Computed values

According to PBEsol ΔSCF on r2SCAN+rVV10 geometries, a surface Hf atom (bonded to 6 O, and to N of the adsorbate; 1.5 Å below the adsorbate-free surface's top heavy atom; one of 2 alike) beside intact adsorbed Mo(NtBu)2(NMe2)2 on hydroxylated monoclinic HfO<sub>2</sub>(-111) surface (2.3 terminal OH/nm², 2.3 bridging OH/nm²) (0.57 nm⁻² coverage) (remark: its lab check passed, but had no case like this; less sure for a transition metal in a compound) has a Hf 4f7/2 core-level shift with respect to the substrate line of -0.07 eV.

At the DFT-PBEsol level, the band of the Si-O stretch of OH bonded to Ru and Si (one mode per cell) at the reacting site before the step O-Ru(EtCp)* + N2H4 → O-Ru(NHNH2)* + EtCpH (earlier: Ru(EtCp)(dmpd) binds at O-H and loses dmpd as Hdmpd; dmpd = 2,4-dimethylpentadienyl) on SiO<sub>2</sub>(101) (α-cristobalite, 4.9 single silanols/nm²) (1.6 nm² surface cell) (remark: such values missed their lab check in r2SCAN+rVV10; another conformer than in r2SCAN+rVV10) shows a band position (harmonic approximation) of 846 cm⁻¹.

According to DFT-PBEsol, interstitial O at the Σ5 (210)[001] symmetric tilt grain boundary in diamond-cubic Si (q = 0, 1 solute atom per 0.99 nm²) (remark: not checked against measurements) has a segregation energy at the most stable site, relative to an interstitial site in bulk Si (negative = favorable segregation) of -0.73 eV.

At the r2SCAN+rVV10 level, SiMe3(NMe2) adsorbed on hydroxylated α-Al2O3(0001), with 5.1 terminal OH and 5.1 bridging OH per nm² (coverage 0.73 per nm², intact) (remark: not checked against measurements; a bond of the surface opens) shows a ΔE<sub>ads</sub> (negative means binding) of -0.88 eV.

At the HSE06 ΔSCF on r2SCAN+rVV10 geometries level, a C atom (in C2H5; bonded to 2 H and C, and to Si of the surface) of reacted AlEt3 (split into C4H10AlF (with F from the slab, on F) and C2H5 (on Si)) on β-Si3N4(0001) with 6.0 F and 6.0 NH per nm² (coverage 0.67 per nm²) (remark: not checked against measurements; other products may be lower) shows a binding-energy shift ΔE<sub>B</sub> of the C 1s level relative to C with 2 H, C and Al as neighbors in gaseous Et3Al of 0.03 eV.